Simulation summary

- Ba3AsS (P21/m): r²SCAN+rVV10 second-order elastic constant C11 49.9 GPa, second-order elastic constant C12 24.8 GPa, second-order elastic constant C13 17.5 GPa, second-order elastic constant C22 64.5 GPa, second-order elastic constant C23 12.8 GPa, second-order elastic constant C33 52.8 GPa